When an Y atom occupying a Zr lattice site in orthorhombic ordered Hf0.5Zr0.5O2 [Pban] (1 in 4) is calculated with PBEsol (remark: doubtful: it includes the strain energy of another functional's geometry), the substitution energy is 2.1 eV.
When Ge substituting for Si in pyrite-type SiP2 [Pa-3] (1 in 8) is calculated with SevenNet-l3i5 (machine-learned potential), the substitution energy is 0.5 eV.
When a Cd atom occupying a Bi lattice site (site 2 of 2) in orthorhombic Bi2O2BrCl [Imma] (1 in 8) is calculated with PBE+D3(BJ), the substitution energy is 2.2 eV.
When a Br atom occupying a Cl lattice site (next to 1 Mg and 2 Zn) in a sheet of Mg2ZnCl6 (1 in 18) is calculated with LDA (remark: doubtful: it includes the strain energy of another functional's geometry), the substitution energy is 0.3 eV.
When a Sr atom occupying a Rb lattice site in tetragonal ordered Cs0.5Rb0.5Cl [P4/mmm] (under +2% of biaxial strain in the (001) plane, 1 in 8) is calculated with PBE, the substitution energy is 1.5 eV.
We ran r²SCAN+rVV10 on a Ni atom occupying a Si lattice site in tetragonal LuRu2Si2 [I4/mmm] (1 in 10) and found that its substitution energy is 2.7 eV.
We ran PBEsol on an Al atom occupying a Pb lattice site (6-fold site) in shandite-type Rh3Pb2Se2 (1 in 8) and found that its substitution energy is -0.5 eV.
When a Pb atom occupying an In lattice site (site 3 of 3) in trigonal ordered In0.75Ga0.25S [P3m1] (1 in 12) is calculated with LDA (remark: doubtful: it includes the strain energy of another functional's geometry), the substitution energy is 1.6 eV.
We ran PBE on a Mo atom occupying a Ti lattice site in rhombohedral TiCoNiSi3 [R3m] (under -1% of biaxial strain in the (0001) plane (on the ordered crystal's own axes), 1 in 4) and found that its substitution energy is 0.6 eV.
We ran r²SCAN+D3(BJ) on Cs substituting for K in K2SnCl6 [P21/c] (1 in 8) (remark: doubtful: it includes the strain energy of another functional's geometry) and found that its substitution energy is -0.2 eV.
We ran PBE on a Zn atom occupying a Ga lattice site in wurtzite gallium monoarsenide [P6_3mc] (1 in 24) (remark: doubtful) and found that its substitution energy is 0.6 eV.
When Pb substituting for In (site 2 of 4) in In4Ga3AlN8 [P3m1] (1 in 12) is calculated with SCAN (remark: doubtful: it includes the strain energy of another functional's geometry), the substitution energy is 2.5 eV.
When a Zn atom occupying a Ga lattice site (site 4 of 4) in monoclinic Ga2BP3 [Pm] (1 in 8) is calculated with PBE, the substitution energy is 0.7 eV.
We ran PET-OMAD-S (machine-learned potential) on a Pb atom occupying a Sn lattice site in tetragonal Cd6SnSb [P4/mmm] (1 in 4) and found that its substitution energy is 0.2 eV.
We ran LDA on a Cl atom occupying a Se lattice site in trigonal vanadium(IV) selenide (VSe2) [P-3m1] (1 in 18) (remark: doubtful: it includes the strain energy of another functional's geometry) and found that its substitution energy is -1.4 eV.
When B substituting for Si (6-fold site) in Ge3Si3N8 [Imm2] (1 in 6) is calculated with PBE, the substitution energy is 3.0 eV.
We ran PET-OMat-S (machine-learned potential) on an Al atom occupying a Si lattice site in tetragonal ordered Sn0.25Ge0.625Si0.125 [I-4] (1 in 4) and found that its substitution energy is 0.0 eV.
We ran SevenNet-0 (machine-learned potential) on a S atom occupying a N lattice site (next to 3 Sn) in rhombohedral ordered Sn1.5Ge1.5N4 [R3] (1 in 16) and found that its substitution energy is 0.8 eV.
We ran MACE-MPA-0 (machine-learned potential) on a Bi atom occupying a Te lattice site (next to 2 Mn and 2 Zn) in monoclinic MnZn2Te3 [Cm] (1 in 18) and found that its substitution energy is 1.5 eV.
When an O atom occupying a N lattice site (site 4 of 4) in monoclinic Hf2TiN3 [P2/m] (1 in 12) is calculated with MACE-MPA-0 (machine-learned potential), the substitution energy is -1.6 eV.
We ran PBEsol on an Au atom occupying a Hg lattice site in cubic MgHgIn4S8 [F-43m] (1 in 4) and found that its substitution energy is 1.3 eV.
We ran r²SCAN on a S atom occupying a N lattice site (site 4 of 6) in trigonal In4GaAlN6 [P3m1] (1 in 18) (remark: doubtful: it includes the strain energy of another functional's geometry) and found that its substitution energy is 0.8 eV.
When a Sn atom occupying an In lattice site in orthorhombic indium(II) sulfide (InS) [Pnnm] (1 in 16) is calculated with r²SCAN (remark: doubtful), the substitution energy is 1.2 eV.
We ran revTPSS on a B atom occupying a Si lattice site (site 3 of 5) in monoclinic SnSi5C6 [Cm] (1 in 10) (remark: doubtful: it includes the strain energy of another functional's geometry) and found that its substitution energy is 2.2 eV.